DFT results

Sc2Ta2C3 in C2/m by r²SCAN => shear modulus G 132 GPa, Young's modulus of elasticity 316 GPa, lateral contraction ratio ν 0.20, calculated density 8.55 g/cm³, incompressibility K 168 GPa, A^U 0.46
Mg3Bi in Pm-3m by r²SCAN (remark: metallic, and in good metals electrons carry most of the heat) => ratio of bulk modulus to shear modulus 3.13, longitudinal speed of sound 3.55 km s⁻¹, transverse acoustic velocity 1.68 km s⁻¹, mean sound speed 1.89 km s⁻¹, Debye temperature 195 K, κL,min 0.46 W/m-K
Ta3Nb2W3 in Immm by r²SCAN => shear modulus G 63.4 GPa, Young's modulus of elasticity 174 GPa, lateral contraction ratio ν 0.37, calculated density 15.6 g/cm³, incompressibility K 231 GPa, A^U 0.34
FeGa2S4 in I-4 by r²SCAN => formation enthalpy -0.74 eV atom⁻¹
Cr2V2OF6 in Fd-3m by r2SCAN+U shifted to the HSE06 gap => direct absorption coefficient at 589 nm 0.00 per μm, ideal solar cell efficiency for a 0.5 μm thick absorber with direct absorption only 10.8 %
Ba3In2Al in P21/c by r²SCAN => product of resistivity and electron mean free path along the least favourable axis 86.2 ×10⁻¹⁶ Ω m²
La2RhGa10 in I4/mmm by r²SCAN => Ga 4s orbital occupancy per atom 1.0, occupied Ga 4s band centre relative to EF -6.81 eV, Ga 4p orbital occupancy per atom 2.0, occupied Ga 4p band centre relative to EF -3.59 eV
Ba(OCN)I in Pnma by r2SCAN shifted to the HSE06 gap => zero-frequency electronic refractive index 1.86, clamped-ion dielectric permittivity ε(∞) 3.44, refractive index n (λ = 589 nm) 1.90, long-wavelength birefringence 0.161, birefringence at 589 nm 0.170, Abbe coefficient 31
NaBiCo2F8 in Cmmm by r2SCAN+U => total magnetic moment per atom 0.00 μ_B/atom
Tl3CeBi2Se6 in C2/m by r2SCAN+rVV10 => Bi 6s orbital occupancy per atom 2.0, centre of gravity of the occupied Bi 6s states with respect to the top of the valence band -11.06 eV, Bi 6p orbital occupancy per atom 2.3, Se 4p orbital occupancy per atom 4.6, centre of gravity of the occupied Se 4p states with respect to the top of the valence band -2.90 eV
C6H6BrCuNO4 in P2_1/c by r2SCAN+rVV10 shifted to the HSE06 gap => direct absorption onset at α = 1 μm⁻¹ 3.50 eV, calculated onset energy in excess of the band gap Eg 0.11 eV, direct absorption onset at α = 10 μm⁻¹ 4.62 eV, direct absorption coefficient at 589 nm 0.00 per μm, ideal solar cell efficiency for a 0.5 μm thick absorber with direct absorption only 0.8 %
YbNi5Si3 in Pnma by r²SCAN => N_5d(EF) of Yb in states/(eV·Yb atom) 0.45, N_4f(EF) of Yb in states/(eV·Yb atom) 3.19, N_3d(EF) of Ni in states/(eV·Ni atom) 0.45, N_3p(EF) of Si in states/(eV·Si atom) 0.31
La4Te2S3 in Cmce by r2SCAN+rVV10 => mean net atomic charge of La from Bader analysis 1.66 e, mean net atomic charge of Te from Bader analysis -1.20 e, mean net atomic charge of S from Bader analysis -1.41 e
KZnInBr4 in P21/m by r2SCAN with spin–orbit coupling => magnitude of the valence-band spin splitting 0.00 meV, valence-band spin-splitting constant 0.00 eV Å, spin-orbit-induced spin splitting in the conduction band 0.00 meV, conduction band spin splitting parameter αc 0.00 eV Å
CaHfV2O8 in I-4m2 by r²SCAN => conduction-band effective mass 1.10 mₑ
Pd2VTe3 in P2_1/m by r2SCAN+rVV10 => absolute local spin moment on V including SOC 1.31 Bohr magnetons
Mg4HfPt5 in P4/mmm by r²SCAN => Drude plasma energy ħΩ_p 5.93 eV, rms band velocity at the Fermi level 7.41 ×10⁵ m/s, product of resistivity and mean free path 11.1 ×10⁻¹⁶ Ω m², minimum plasma energy ħω_p 5.70 eV, plasma frequency along the direction where it is highest 6.04 eV, electrical resistivity times electron mean free path (ρ·λ) for transport along the best axis 10.1 ×10⁻¹⁶ Ω m²
YCBr in C2/m by r2SCAN+rVV10 => wavelength at the reflectance minimum 500 nm, dip reflectivity R_dip 16 %
C14H32N6 in P-1 by HSE06 => calculated minimum direct band gap 5.38 eV, calculated fundamental gap including spin–orbit effects 5.21 eV
Pt2InSe3 in P-3m1 by r²SCAN => interband contribution to ε2 at 0.5 eV 42, interband contribution to ε2 at 0.75 eV 41, interband contribution to ε2 at 1 eV 34, interband contribution to ε2 at 1.25 eV 21, interband contribution to ε2 at 1.5 eV 16, interband contribution to ε2 at 2 eV 15
AgZnAl in Imm2 by r²SCAN => B0 95 GPa
RbK4Np3O12 in Im-3m by r²SCAN => formation energy relative to the convex hull 36 meV atom⁻¹, cohesive energy of the solid 5.23 eV atom⁻¹, calculated density 5.63 g/cm³, heat of formation with spin-orbit effects included -2.702 eV atom⁻¹
Ca2Ni3AgAs4 in P-4m2 by r²SCAN => formation enthalpy -0.64 eV atom⁻¹
Ce2CuGe6 in Amm2 by r²SCAN => Drude plasma energy ħΩ_p 2.65 eV, rms band velocity at the Fermi level 3.51 ×10⁵ m/s, product of resistivity and mean free path 29.4 ×10⁻¹⁶ Ω m², minimum plasma energy ħω_p 1.76 eV, plasma frequency along the direction where it is highest 3.08 eV, electrical resistivity times electron mean free path (ρ·λ) for transport along the best axis 22.2 ×10⁻¹⁶ Ω m²